Simulation summary

crystal; case; theory; remark; result
C6H6/Ru(0001); 1.59 nm² of surface per periodic cell; optB88-vdW//rev-vdW-DF2; not checked against measurements; "average adsorption energy per adsorbate at a coverage of 0.6 nm⁻² (negative if bound) -2.22 eV; average adsorption energy per adsorbate at a coverage of 1.3 nm⁻² (negative if bound) -2.10 eV; average adsorption energy per adsorbate at a coverage of 1.9 nm⁻² (negative if bound) -2.02 eV; average adsorption energy per adsorbate at a coverage of 2.5 nm⁻² (negative if bound) -1.88 eV"
an adlayer of CO on Si-terminated tetragonal WSi2(112); 1.24 nm² cell; RPBE//rev-vdW-DF2; "not checked against measurements; at best metastable in rev-vdW-DF2; lies above a mixture of thinner and denser layers in rev-vdW-DF2"; average adsorption energy per adsorbate at a coverage of 3.2 nm⁻² (negative if bound) -0.23 eV